Computed values

- AuGePSe (R3m, #160): PET-OMat-S (machine-learned potential) formation energy -0.03 eV/atom
- Sn3Pb2S2Se3 (Imm2, #44): DFT-LDA (remark: doubtful: it includes the strain energy of another functional's geometry) formation energy -0.49 eV/atom
- Si5C3Ge2 (Imm2, #44): hybrid DFT (HSE06) formation energy 0.15 eV/atom
- Sc2PtCuAl4 (Amm2, #38): PET-MAD-S 1.6 (machine-learned potential) formation energy -0.77 eV/atom
- CaSc2TiO6 (R-3): hybrid DFT (HSE06) formation energy -3.44 eV/atom
- grumiplucite (HgBi2S4): hybrid DFT (HSE06) formation energy -0.34 eV/atom
- barium hexafluorogermanate (BaGeF6) (R-3m, #166): hybrid DFT (HSE06) formation energy -3.25 eV/atom
- LiScSTe (Cc, #9): DFT (PBEsol) formation energy -1.28 eV/atom
- HfZr2BC (C2/c, #15): DFT (PBEsol) (remark: doubtful: it relaxed to a cell whose proportions differ from the given one's by over 8%) formation energy -0.58 eV/atom
- YIrP (P-62m, #189): hybrid DFT (HSE06) (remark: doubtful: it includes the strain energy of another functional's geometry) formation energy -1.31 eV/atom
- SrHfPt2 (P4/mmm): SevenNet-l3i5 (machine-learned potential) formation energy -0.98 eV/atom
- Cd2MgS3 (P63mc): DFT-LDA (remark: doubtful: it includes the strain energy of another functional's geometry) formation energy -0.95 eV/atom
- NbTiC (P4/nmm, #129): DFT (r2SCAN) formation energy -0.58 eV/atom
- InGaB2N3Sb (Cm): DFT (PBEsol) formation energy -0.32 eV/atom
- In3GaN2As2 (P3m1, #156): DFT (r2SCAN) formation energy -0.08 eV/atom
- TiWCu (P4/nmm, #129): vdW-DF2 formation energy -0.13 eV/atom
- SrCaAgBi (F-43m, #216): DFT (PBEsol) formation energy -0.62 eV/atom
- WRu2Ni (I4/mmm): DFT (PBEsol) formation energy 0.02 eV/atom
- Nb2W2MoC5 (P3m1, #156): DFT (PBEsol) formation energy -0.22 eV/atom
- MnTlSn (I4mm, #107): MACE-MPA-0 (machine-learned potential) formation energy 0.27 eV/atom
- TaWMo2P4 (Fmm2, #42): MS0 formation energy -0.54 eV/atom
- Cs2CaCl4 (I4/mmm, #139): DFT (PBEsol) formation energy -2.27 eV/atom
- AgTi2As3 (P-4m2): DFT-LDA formation energy -0.52 eV/atom
- AgHg2InSe4 (I-42m): MS0 formation energy -0.32 eV/atom
- Pb2TeBr2 (R-3m, #166): rVV10 formation energy -0.85 eV/atom
- Ru6GeSi2 (P-62m, #189): DFT (r2SCAN) formation energy -0.19 eV/atom
- Zr2Ag3 (P4/nmm, #129): DFT (r2SCAN) formation energy -0.08 eV/atom
- ZnMoN2 (P63/mmc): DFT-LDA formation energy -0.65 eV/atom
- Au2Pd2SnSb (R3m, #160): PET-OMAD-S (machine-learned potential) formation energy -0.13 eV/atom
- HfPt2Si2 (I4/mmm): DFT (r2SCAN) formation energy -0.76 eV/atom
- BaSr3Ag4Se6 (Cm, #8): DFT-LDA (remark: doubtful: it includes the strain energy of another functional's geometry) formation energy -1.18 eV/atom
- Ge4SnTe5 (Immm): DFT (r2SCAN) formation energy -0.04 eV/atom